BaCrS2 (P4/nmm), (001) in-plane biaxial strain of +1.5% by DFT-PBEsol → strain energy per atom 4.777 meV/atom, mean in-plane stress σ_∥ (positive = tensile) 2.251 GPa
RhC6N6H3 (P-31m), (0001) in-plane biaxial strain of -2.4% by DFT-PBEsol → strain energy per atom 1.024 meV/atom, mean in-plane stress σ_∥ (positive = tensile) -0.404 GPa
wurtzite AlP, (0001) in-plane biaxial strain of -0.75% by CHGNet 0.3.0 (machine-learned potential) → strain energy per atom 0.215 meV/atom, mean in-plane stress σ_∥ (positive = tensile) -0.157 GPa
LiH3O2 (C2/m), (001) in-plane biaxial strain of +0.75% by PET-OMat-S+D3(BJ) (machine-learned potential) → strain energy per atom 0.132 meV/atom, mean in-plane stress σ_∥ (positive = tensile) 0.373 GPa
Ti (R-3m), +0.8% uniaxial strain along [1-100] by PET-OMAD-S (machine-learned potential) → strain energy per atom 0.248 meV/atom, uniaxial stress (tension positive) 0.581 GPa
ScZr2Au3Al3 (Amm2), +2% biaxial (001) strain at constant perpendicular cell length by MACE-MPA-0 (machine-learned potential) → strain energy per atom 12.19 meV/atom, mean in-plane stress σ_∥ (positive = tensile) 4.930 GPa
hexagonal La2O2S (P-3m1), +4.5% biaxial strain in the (0001) plane by MACE-MPA-0 (machine-learned potential) → strain energy per atom 33.95 meV/atom, mean in-plane stress σ_∥ (positive = tensile) 5.572 GPa
PtAuO2 (P2/m), -3% strain along [001], no Poisson relaxation by SevenNet-0 (machine-learned potential) → strain energy per atom 5.849 meV/atom, uniaxial stress (tension positive) -4.246 GPa
CoNi3Al4 (Pmmm), (100) in-plane biaxial strain of -1% by MEAM (force field) → strain energy per atom 1.482 meV/atom, mean in-plane stress σ_∥ (positive = tensile) -1.949 GPa
CoNiP (P4/nmm), (100) in-plane biaxial strain of -3% by MACE-MPA-0 (machine-learned potential) → strain energy per atom 19.34 meV/atom, mean in-plane stress σ_∥ (positive = tensile) -10.27 GPa
wurtzite MgTe (P63mc), -3% strain applied along the [11-20] axis by PET-OMat-S+D3(BJ) (machine-learned potential) → strain energy per atom 3.176 meV/atom, uniaxial stress (tension positive) -1.038 GPa
In4AlAs5 (Cm), -0.75% biaxial strain in the (100) plane by DFT-r2SCAN → strain energy per atom 1.160 meV/atom, mean in-plane stress σ_∥ (positive = tensile) -0.895 GPa
Sc3S (Cmcm), +3% uniaxial strain along [010] by MACE-MPA-0 (machine-learned potential) → strain energy per atom 3.135 meV/atom, uniaxial stress (tension positive) 1.689 GPa
CeCoNiAs2 (P4/nmm), -1.2% strain applied along the [110] axis by SevenNet-0 (machine-learned potential) → strain energy per atom 0.542 meV/atom, uniaxial stress (tension positive) -0.876 GPa
tetragonal BaMoO4, (001) in-plane biaxial strain of +1.5% by DFT-PBEsol → strain energy per atom 2.179 meV/atom, mean in-plane stress σ_∥ (positive = tensile) 1.492 GPa
SrPd4O8 (R-3m), +3% biaxial (0001) strain at constant perpendicular cell length by PET-MAD-S 1.6 (machine-learned potential) → strain energy per atom 22.23 meV/atom, mean in-plane stress σ_∥ (positive = tensile) 7.450 GPa
Cd3Zn2Se2Te3 (R3m), +2.25% shear strain between [1-100] and [0001] by Stillinger-Weber (force field) → strain energy per atom 1.020 meV/atom, τ 0.496 GPa
wurtzite BP, applied [1-100]–[11-20] shear of +6.75% by DFT-PBEsol → strain energy per atom 28.73 meV/atom, τ 11.79 GPa
demicheleite-(Br) (BiSBr), +3.6% biaxial (010) strain at constant perpendicular cell length by rev-vdW-DF2 → strain energy per atom 8.345 meV/atom, mean in-plane stress σ_∥ (positive = tensile) 1.271 GPa
ScZnGaO4 (R3m), (0001) in-plane biaxial strain of +2.4% by DFT-PBEsol → strain energy per atom 10.67 meV/atom, mean in-plane stress σ_∥ (positive = tensile) 6.190 GPa
Al4N2PAs (R3m), +3.6% biaxial (11-20) strain at constant perpendicular cell length by PET-OMat-S (machine-learned potential) → strain energy per atom 31.30 meV/atom, mean in-plane stress σ_∥ (positive = tensile) 7.972 GPa
Ga4NP2As (Cm), +3% strain along [001], no Poisson relaxation by DFT-PBEsol → strain energy per atom 8.486 meV/atom, uniaxial stress (tension positive) 4.912 GPa
MnPd2In (Fm-3m), +3% biaxial strain in the (001) plane, other dimensions held by SevenNet-l3i5 (machine-learned potential) → strain energy per atom 20.57 meV/atom, mean in-plane stress σ_∥ (positive = tensile) 6.190 GPa
Ti4W5 (I4/mmm), +2.4% strain applied along the [100] axis by PET-MAD-S 1.6 (machine-learned potential) → strain energy per atom 2.302 meV/atom, uniaxial stress (tension positive) 2.041 GPa
NbAu6Ag (C2/m), -3.6% uniaxial strain along [001] by PET-MAD-S 1.6 (machine-learned potential) → strain energy per atom 3.225 meV/atom, uniaxial stress (tension positive) -1.515 GPa
ScTe (P63/mmc), (10-10) in-plane biaxial strain of +0.75% by HISS → strain energy per atom 1.017 meV/atom, mean in-plane stress σ_∥ (positive = tensile) 0.867 GPa
Sr2HgAsSb (Cmc21), (001) in-plane biaxial strain of +0.5% by DFT-r2SCAN → strain energy per atom 0.372 meV/atom, mean in-plane stress σ_∥ (positive = tensile) 0.421 GPa
TiNi5Cu2 (I4/mmm), (001) in-plane biaxial strain of +0.8% by DFT-r2SCAN → strain energy per atom 0.512 meV/atom, mean in-plane stress σ_∥ (positive = tensile) 1.163 GPa
Zn3STe2 (C222), (001) in-plane biaxial strain of -0.75% by MACE-MPA-0 (machine-learned potential) → strain energy per atom 0.593 meV/atom, mean in-plane stress σ_∥ (positive = tensile) -0.545 GPa
Y4Rh2Co2BC (I4/mmm), -0.5% strain applied along the [001] axis by SevenNet-l3i5 (machine-learned potential) → strain energy per atom 0.487 meV/atom, uniaxial stress (tension positive) -1.723 GPa
Cd4HgO5 (C2/m), +3.6% biaxial strain in the (001) plane by DFT-PBEsol → strain energy per atom 15.64 meV/atom, mean in-plane stress σ_∥ (positive = tensile) 4.971 GPa
β-Si3N4 (P63/m), -2.4% strain applied along the [0001] axis by PET-OMat-S (machine-learned potential) → strain energy per atom 9.338 meV/atom, uniaxial stress (tension positive) -11.98 GPa